HSE06 ΔSCF on r2SCAN+rVV10 geometries run on hydroxylated (001) surface of anatase TiO2 with 4.7 terminal OH groups per nm², Ti atom (in C3H9O3Ti; bonded to 3 O, and to 2 O of the surface) of the adsorbed product of the step O-H* + Ti(OMe)4 → O-Ti(OMe)3* + MeOH, adsorbed at a surface density of 0.78 × 10¹⁴ per cm² (remark: its lab check passed, but had no case like this; the real surface's full reconstruction is left out; its calibration, in a metal, may not carry over; the product may have lower forms; less sure for a transition metal in a compound) finished: Ti 2p3/2 binding energy (referenced to the vacuum level of the adsorbate-free surface, calibrated to one measured line) = 463.30 eV
RPBE ΔSCF on r2SCAN+rVV10 geometries run on clean C54-TiSi2(001) slab, surface Ti atom (bonded to 8 Si, and to Cl and W of the adsorbate; level with the adsorbate-free surface's top heavy atom; one of 2 alike) beside intact adsorbed WCl5, adsorbed at a surface density of 0.64 × 10¹⁴ per cm² (remark: its lab check passed, but had no case like this; the thin slab distorts; the surface is metastable, as it has a lower form; its calibration, in a metal, may not carry over; at best metastable, as a reacted form is lower) finished: EB(Ti 2p3/2) (EF = 0, calibrated to one experimental line) = 454.00 eV
RPBE ΔSCF on r2SCAN+rVV10 geometries run on clean (100)-oriented TiN surface, surface Ti atom (bonded to 5 N, and to S of the adsorbate; level with the adsorbate-free surface's top heavy atom) beside reacted SOCl2 (split into OS (on Ti) and 2 × Cl (on Ti)), adsorbed at a surface density of 0.86 × 10¹⁴ per cm² (remark: its lab check passed, but had no case like this; its calibration, in a metal, may not carry over; other products may be lower) finished: EB(Ti 2p3/2) (EF = 0, calibrated to one experimental line) = 454.97 eV
PBEsol ΔSCF on r2SCAN+rVV10 geometries run on pristine Ti(0001), surface Ti atom (bonded to 9 Ti, and to O and C of the adsorbate; level with the adsorbate-free surface's top heavy atom; one of 3 alike) beside reacted acetic acid (split into C2H3O (on Ti) and OH (on Ti)), adsorbed at a surface density of 0.84 × 10¹⁴ per cm² (remark: its lab check passed, but had no case like this; other products may be lower) finished: EB(Ti 2p3/2) (EF = 0, calibrated to one experimental line) = 453.73 eV, binding energy offset of the titanium 2p3/2 photoemission peak from the substrate's own peak = 0.00 eV
PBEsol ΔSCF on r2SCAN geometries run on TiN(111)/o-Hf0.5Zr0.5O2/TiN(111) capacitor, Ti atom (bonded to 1 H at 1.79 Å, 3 N at 2.06 to 2.12 Å and 1 O at 2.54 Å; bonded to the added H; in the electrode's outer plane that the polarization points away from) at interstitial H (1.8 Å into the orthorhombic Hf0.5Zr0.5O2 from the electrode's outer plane that the polarization points away from) in a stack (remark: atoms' shifts narrowly missed their lab check; one small model of the interface; the stack's own moments are left out) finished: Ti 2p3/2 core-electron binding energy (CEBE) from the Fermi level, with one-line calibration to experiment = 455.16 eV, Ti 2p binding energy shift with respect to the average peak position within the electrode without the defect = -0.40 eV, initial-state term of the Ti 2p XPS chemical shift, measured from the mean peak position within the electrode of the model without the defect = -0.44 eV, Ti 2p CLS, final-state part (ref. electrode interior mean, no defect) = 0.04 eV